[r2SCAN ΔSCF on r2SCAN+rVV10 geometries] W(110) (clean surface), surface W atom (bonded to H and 10 W, and to N and C of the adsorbate; 0.2 Å above the adsorbate-free surface's top heavy atom; one of 2 alike) beside reacted Ti(NMe2)4 (split into C8H23N4Ti (on W) and H (on W)), surface coverage 0.88 nm⁻² (remark: its lab check passed, but had no case like this; other products may be lower): W 4f7/2 core-electron binding energy (CEBE) from EF on a scale anchored to one measured line = 31.53 eV, W 4f7/2 CLS relative to the substrate component = 0.14 eV, initial-state contribution to the W 4f7/2 core-level shift relative to the substrate peak = 0.24 eV, ΔBE_final(W 4f7/2) vs. substrate peak = -0.10 eV